DFT results

Ti4MoRu3 [P4/mmm], neutral Mo vacancy, 32-atom cell, from the pure elements by DFT-PBEsol => formation energy 1.88 eV
ordered Hf0.8Zr0.2S0.2Te1.8 [Cm, #8] by vdW-DF3-opt2 => electronic DOS in a window of about ±0.4 eV centered on the Fermi energy 0.264 states/eV per atom
Sn2PbInTi8 [Imm2, #44] by DFT (r2SCAN) => electronic DOS in a window of about ±0.4 eV centered on the Fermi energy 0.877 states/eV per atom, energy of mixing ΔE_mix (reference states: Ti4PbSn and Ti4InSn, both in space group P-6m2) -3.653 meV atom⁻¹
Co3MnSe4 [P-43m, #215] by PBEsol+DMFT => maximum PM-phase persistent d-shell moment 1.113 Bohr magnetons, largest equal-time local magnetic moment of any d shell 2.321 Bohr magnetons
CaS2O6 [R3, #146], sheet, layer number N = 1 by rVV10 => electron affinity (EA) 2.86 eV
Ru5Ta2W [Fmm2, #42] by DFT-PBEsol => average volume per atom 14.7 Å3/atom
AgAuSc [I4mm, #107] by PET-OMat-S (machine-learned potential) => elastic stiffness constant C44 52.26 GPa, ν_VRH 0.315
In3GaP2Sb2 [R3m], neutral In vacancy (next to 4 P), 32-atom cell, from the pure elements by r²SCAN+D3(BJ) => formation energy 4.00 eV
RuCoPbO6 [P312], neutral He interstitial, 27-atom cell by optB88-vdW => electronic DOS in a window of about ±0.4 eV centered on the Fermi energy 0.516 states/eV per atom, spin polarization near the Fermi level 14.45 %, total spin magnetic moment of the cell 3.072 Bohr magnetons, largest atomic spin magnetic moment 0.663 Bohr magnetons
Sc2Zr2N3 [C2/m] by SevenNet-0 (machine-learned potential) => ΔEf -1.63 eV atom⁻¹
Ag2LaLiP2, (10-10) film, roughly 15 angstroms thick, using the ordered phase's crystallographic axes by DFT-PBEsol => electron affinity (EA) 4.53 eV
NaLiScSbS4 [P2/m] by BLYP => energy of mixing ΔE_mix (reference states: Na2ScSbS4 and Li2ScSbS4, both in space group P2/m) -3.608 meV atom⁻¹
ZnRhSr, (100) film, roughly 9 angstroms thick, using the ordered phase's crystallographic axes by hybrid DFT (HSE06) => vacuum work function 2.97 eV
Al2NiTi (001) [Cmcm, #63], 9.4 Å thick layer by DFT (r2SCAN) => mean nearest-neighbour distance 2.423 Å, film thickness t from the outermost nuclear positions 8.703 Å, shortest interatomic distance 2.340 Å
HgCs [P-1, #2], Cd_Hg defect (9-fold site), 1-in-16 replacement by DFT-PBEsol => electronic DOS in a window of about ±0.4 eV centered on the Fermi energy 0.703 states/eV per atom
L21 FeCo2Si, Pd_Fe defect, 1-in-8 replacement by DFT-PBEsol => a 5.567 Å, average distance from the dopant site to its 8 nearest neighbors 2.526 Å, change in average atomic volume 1.050 %